With r2SCAN+rVV10, against HSE06's band edges, we obtain for a S(i) center in Cu2InGaTe2Se2 in C2 an acceptor ionization energy of 0.94 eV and a deepest defect transition level, from the nearer of the VBM and CBM of 0.03 eV.